4H-SiC [P63mc], Cr on Si's site, 4H polytype, hexagonal (h) Si site, neutral, 2 unpaired electrons, 1e20 defects/cm³, averaged over directions
functional: PBEsol (partly with r2SCAN force constants) + T-matrix and Boltzmann transport
remark: the same calculation in r2SCAN missed its lab check; leaves out scattering by the defect's spin or reorientation; from a small supercell, whose images affect the defect strongly
κ_lat at 300 K with the defects modeled as pure mass disorder: 296 W/(m·K)
lattice thermal conductivity at 300 K with defect scattering from force-constant changes only: 316 W/(m·K)